GGA-PBE gives AuY (Cmcm, orthorhombic) a D_calc of 9.83 g/cm³, a formation energy with respect to competing phases of -83 meV atom⁻¹, a crystal binding energy relative to isolated atoms of 4.52 eV per atom and a DOS at E_F of 0.75 per eV per atom.
r²SCAN gives ordered CoAs₀.₇₅P₂.₂₅ (R3, rhombohedral) a D_calc of 5.13 g/cm³, a formation energy with respect to competing phases of 22 meV atom⁻¹, a crystal binding energy relative to isolated atoms of 4.06 eV per atom and a DOS at E_F of 0.01 per eV per atom.
r²SCAN+rVV10 predicts that TaOF₃ (P1̄, triclinic) has a D_calc of 6.36 g/cm³ and a crystal binding energy relative to isolated atoms of 6.16 eV per atom.
r²SCAN gives Be2B2PN5 (C2) a D_calc of 3.36 g/cm³, a formation energy with respect to competing phases of 108 meV atom⁻¹ and a crystal binding energy relative to isolated atoms of 5.88 eV per atom.
r²SCAN+rVV10 predicts that CaBaRb₂Br₆ (Fm3̄m, cubic) has a D_calc of 3.32 g/cm³, a formation energy with respect to competing phases of 118 meV atom⁻¹ and a crystal binding energy relative to isolated atoms of 3.66 eV per atom.
r²SCAN gives InBr2 (I-4) a D_calc of 4.05 g/cm³, a formation energy with respect to competing phases of 53 meV atom⁻¹ and a crystal binding energy relative to isolated atoms of 2.58 eV per atom. Experimentally, InBr2 (orthorhombic, Pnna) has a density of 4.22 g/cm³ (298 K).
r²SCAN+D4 gives PNH₃Cl₃ (P1̄, triclinic) (without spin polarization) a D_calc of 1.78 g/cm³.
r²SCAN+rVV10 predicts that ThY₂CaTe₆ (C2/m, monoclinic) has a D_calc of 5.65 g/cm³, a formation energy with respect to competing phases of 41 meV atom⁻¹ and a crystal binding energy relative to isolated atoms of 4.84 eV per atom.
r²SCAN gives Ni2Al (I4/mmm) a D_calc of 7.10 g/cm³, a crystal binding energy relative to isolated atoms of 4.73 eV per atom and a DOS at E_F of 0.572 per eV per atom.
GGA-PBE gives Mn₂H (P3̄m1, trigonal) a D_calc of 7.94 g/cm³, a formation energy with respect to competing phases of -18 meV atom⁻¹, a crystal binding energy relative to isolated atoms of 3.40 eV per atom and a DOS at E_F of 0.75 per eV per atom.
r²SCAN+U predicts that double perovskite IrNiSr₂O₆ (P2₁/c, monoclinic) has a D_calc of 7.12 g/cm³ and a formation energy with respect to competing phases of -40 meV atom⁻¹.
r²SCAN predicts that Cu₄Cs₅O₉ (Immm, orthorhombic) has a D_calc of 4.32 g/cm³, a formation energy with respect to competing phases of 51 meV atom⁻¹ and a crystal binding energy relative to isolated atoms of 3.57 eV per atom.
GGA-PBE predicts that SrSO₄ (Cmcm, orthorhombic) has a D_calc of 3.36 g/cm³ and a crystal binding energy relative to isolated atoms of 5.08 eV per atom. When SrSO4 (α, rhombic, Pnma) is measured, the density is 3.96 g/cm³ (293 K).
r²SCAN+U gives Pd₂Mn₃F₁₀ (P4̄2₁m, tetragonal) a D_calc of 4.66 g/cm³ and a formation energy with respect to competing phases of 19 meV atom⁻¹.
r²SCAN+U gives U₅Ce₂O₁₃ (R3̄m, rhombohedral) a D_calc of 9.78 g/cm³ and a formation energy with respect to competing phases of 11 meV atom⁻¹.
r²SCAN predicts that AuAgBr₂ (C2/m, monoclinic) has a D_calc of 6.87 g/cm³, a formation energy with respect to competing phases of 59 meV atom⁻¹ and a crystal binding energy relative to isolated atoms of 2.49 eV per atom.